When Sn2Pb3Si3 (space group Cmm2) is calculated with vdW-DF-cx, the mean density of states in a window of roughly ±0.2 eV centred on EF is 0.173 states/eV per atom.
When Ba2IrNi (space group R3m) is calculated with r²SCAN+rVV10, the mean density of states in a window of roughly ±0.2 eV centred on EF is 0.530 states/eV per atom, the Fermi-surface average of vF is 2.826 10⁵ m/s, the electron spin polarization in an energy window around EF is 5.41 % and the largest single-site spin moment (m_max) is 0.080 μB.
We ran vdW-DF3-opt1 on Sr2AuSi (space group Amm2) and found that its mean density of states in a window of roughly ±0.2 eV centred on EF is 0.567 states/eV per atom and its Fermi-surface average of vF is 3.558 10⁵ m/s.
When AuZnIn (space group F-43m) is calculated with SG4, the mean density of states in a window of roughly ±0.2 eV centred on EF is 0.338 states/eV per atom and the Fermi-surface average of vF is 12.68 10⁵ m/s.
We ran DFT-HSE06 on La3In2Ge (space group P-3m1) and found that its mean density of states in a window of roughly ±0.2 eV centred on EF is 0.376 states/eV per atom.
When Ga3In2Bi5 (space group I-4m2) (under biaxial strain of +2.4% in the (100) plane) is calculated with DFT-r2SCAN, the mean density of states in a window of roughly ±0.2 eV centred on EF is 0.096 states/eV per atom, the strain energy per atom is 8.654 meV atom⁻¹ and the ⟨σ∥⟩ (tension positive) is 1.643 GPa.
When VFe2Cu (space group I-4m2) (lattice fixed to that of VCuPd2) is calculated with DFT-r2SCAN (remark: doubtful), the mean density of states in a window of roughly ±0.2 eV centred on EF is 0.707 states/eV per atom, the Fermi-surface average of vF is 2.858 10⁵ m/s, the electron spin polarization in an energy window around EF is -32.80 % and the largest single-site spin moment (m_max) is 2.915 μB.
When CsCl-type RuAl (-4.5% [111] uniaxial strain, lateral dimensions fixed) is calculated with vdW-DF-cx, the mean density of states in a window of roughly ±0.2 eV centred on EF is 0.730 states/eV per atom, the Fermi-surface average of vF is 5.903 10⁵ m/s, the direction-averaged Drude plasma frequency is 8.114 eV, the Drude ħω_p (ab-plane component) is 8.057 eV, the c-axis unscreened plasma energy is 8.228 eV and the ⟨ρλ⟩ (orientational average) is 5.452 10⁻¹⁶ Ω m².
When Ag3CuIn2 (space group Pm) (+1.5% shear strain between [001] and [010]) is calculated with DFT-PBEsol, the mean density of states in a window of roughly ±0.2 eV centred on EF is 0.266 states/eV per atom, the strain energy per atom is 0.512 meV atom⁻¹ and the shear stress is 0.561 GPa.
When FeV (space group Pm-3m) (-3% biaxial strain in the (001) plane, other dimensions held) is calculated with DFT-PBEsol, the mean density of states in a window of roughly ±0.2 eV centred on EF is 1.375 states/eV per atom, the Fermi-surface average of vF is 2.769 10⁵ m/s, the electron spin polarization in an energy window around EF is 58.93 %, the largest single-site spin moment (m_max) is 0.731 μB and the ⟨σ∥⟩ (tension positive) is -17.39 GPa. In the lab, unstrained FeV (CsCl type, ordered, Pm-3m) shows an ordered moment of 1.14 μB (for Fe, approximate, derived from sublattice moments of 80% ordered sample).
We ran DFT-PBEsol on CoB (space group P63/mmc) and found that its mean density of states in a window of roughly ±0.2 eV centred on EF is 0.195 states/eV per atom, its Fermi-surface average of vF is 5.373 10⁵ m/s, its modulus of rigidity (Hill average) is 145.5 GPa, its isotropic Young's modulus in the Voigt–Reuss–Hill (VRH) scheme is 376.3 GPa, its C11 is 481.4 GPa and its C12 is 206.8 GPa.
When β-Sn (space group I41/amd) (+2.4% (100) biaxial strain, out-of-plane dimension fixed) is calculated with PBEsol+SOC, the mean density of states in a window of roughly ±0.2 eV centred on EF is 0.512 states/eV per atom and the Fermi-surface average of vF is 11.72 10⁵ m/s.
We ran DFT-r2SCAN on ScMo5 (space group C2/m) (under biaxial strain of +0.75% in the (001) plane) and found that its mean density of states in a window of roughly ±0.2 eV centred on EF is 0.656 states/eV per atom, its strain energy per atom is 2.212 meV atom⁻¹ and its ⟨σ∥⟩ (tension positive) is 2.874 GPa.
When NiAs-type NbS (under biaxial strain of -1.5% in the (10-10) plane) is calculated with DFT (LDA), the mean density of states in a window of roughly ±0.2 eV centred on EF is 0.608 states/eV per atom, the Fermi-surface average of vF is 5.427 10⁵ m/s, the strain energy per atom is 6.534 meV atom⁻¹ and the ⟨σ∥⟩ (tension positive) is -4.829 GPa.
We ran MS0 on TaV5C3 (space group R3) (on the lattice of TaNb5C3) and found that its mean density of states in a window of roughly ±0.2 eV centred on EF is 0.747 states/eV per atom.
We ran SG4 on MgRuGa (space group Pmmm) (under biaxial strain of +0.8% in the (100) plane) and found that its mean density of states in a window of roughly ±0.2 eV centred on EF is 0.655 states/eV per atom, its Fermi-surface average of vF is 4.239 10⁵ m/s, its strain energy per atom is 1.066 meV atom⁻¹ and its ⟨σ∥⟩ (tension positive) is 1.024 GPa.
We ran DFT-r2SCAN on Pb2GeSSe5 (space group P3m1) (lattice fixed to that of Sn2GeSSe5) and found that its mean density of states in a window of roughly ±0.2 eV centred on EF is 0.260 states/eV per atom.
We ran DFT-r2SCAN on Ni5InP (space group P4/mmm) and found that its mean density of states in a window of roughly ±0.2 eV centred on EF is 0.209 states/eV per atom.
We ran DFT (LDA) on Ta8Al (space group I4/mmm) and found that its mean density of states in a window of roughly ±0.2 eV centred on EF is 1.065 states/eV per atom.
When HfAu4Ag (space group C2/m) is calculated with DFT-PBEsol (remark: doubtful: the cell's symmetry or starting geometry may have kept it from a lower structure), the mean density of states in a window of roughly ±0.2 eV centred on EF is 0.514 states/eV per atom, the direction-averaged Drude plasma frequency is 5.271 eV and the ⟨ρλ⟩ (orientational average) is 11.56 10⁻¹⁶ Ω m².
We ran DFT-r2SCAN on ScGeSe3 (space group Cmc21) and found that its mean density of states in a window of roughly ±0.2 eV centred on EF is 0.232 states/eV per atom.
When ZrTiV2N4 (space group Pmmm) is calculated with DFT-HSE06, the mean density of states in a window of roughly ±0.2 eV centred on EF is 0.449 states/eV per atom.
We ran HISS on Ir2Al2Ge (space group P-3m1) and found that its mean density of states in a window of roughly ±0.2 eV centred on EF is 0.288 states/eV per atom, its modulus of rigidity (Hill average) is 90.84 GPa, its isotropic Young's modulus in the Voigt–Reuss–Hill (VRH) scheme is 238.3 GPa, its C11 is 328.4 GPa, its C12 is 163.7 GPa and its C13 is 143.3 GPa.
When TaW2Ru (space group F-43m) is calculated with DFT (LDA), the mean density of states in a window of roughly ±0.2 eV centred on EF is 0.750 states/eV per atom, the modulus of rigidity (Hill average) is 127.0 GPa, the isotropic Young's modulus in the Voigt–Reuss–Hill (VRH) scheme is 334.9 GPa, the C11 is 473.2 GPa, the C12 is 224.7 GPa and the C44 is 128.8 GPa.
We ran DFT (LDA) on TaRhPt (space group P63/mmc) (lattice fixed to that of TaRhCo) and found that its mean density of states in a window of roughly ±0.2 eV centred on EF is 0.498 states/eV per atom.
When SrAg2GaZn (space group Imm2) is calculated with BEEF-vdW, the mean density of states in a window of roughly ±0.2 eV centred on EF is 0.487 states/eV per atom.
We ran r²SCAN+D3(BJ)-ATM+SOC on BaSrAlGe (space group Amm2) and found that its mean density of states in a window of roughly ±0.2 eV centred on EF is 0.499 states/eV per atom and its Fermi-surface average of vF is 2.856 10⁵ m/s.
When Pd2AgSb (space group Fm-3m) is calculated with rVV10, the mean density of states in a window of roughly ±0.2 eV centred on EF is 0.381 states/eV per atom and the Fermi-surface average of vF is 7.588 10⁵ m/s.
When Ag3B (space group P6322) is calculated with OFR2, the mean density of states in a window of roughly ±0.2 eV centred on EF is 0.145 states/eV per atom.
We ran r²SCAN+SOC on Zr6IrPd (space group I4/mmm) and found that its mean density of states in a window of roughly ±0.2 eV centred on EF is 0.875 states/eV per atom.
When Pt2ZrS4Te2 (space group P3m1) is calculated with r²SCAN+rVV10, the mean density of states in a window of roughly ±0.2 eV centred on EF is 0.169 states/eV per atom, the modulus of rigidity (Hill average) is 28.72 GPa, the isotropic Young's modulus in the Voigt–Reuss–Hill (VRH) scheme is 69.87 GPa, the C11 is 144.8 GPa, the C12 is 38.53 GPa and the C13 is 18.79 GPa.
We ran revTPSS on Ti3Mo2Pd (space group P4/mmm) and found that its mean density of states in a window of roughly ±0.2 eV centred on EF is 1.047 states/eV per atom.